Computed values

crystal; symmetry; case; lab value; theory; computed E_g [eV]
ordered In0.875Ga0.125P0.25As0.75; Pmm2, no. 25; +2% biaxial strain in the (001) plane; -; HSE; 0.45
InB3N4; Cm, no. 8; -; -; SOGGA; 0.55
GeS2; P2_1/c, no. 14; -; GeS2 (amorphous): optical gap 3.2 eV (298 K, approximate); evGW@r2SCAN; 4.13
intermetallic AgZnBi; C2/m, no. 12; +1.2% biaxial strain in the (010) plane; -; HSE; 0.00